Simulation summary

crystal & space group & case & functional & calculated minimum direct energy gap [eV] \\
\hline
In2GaAl3P6 & Cm & +2% uniaxial strain along [010] & HSE06@PBE & 2.240 \\
F4 Mg1 Zn1 & Cmmm & -0.75% equibiaxial strain in (001) & GGA-PBEsol & 5.114 \\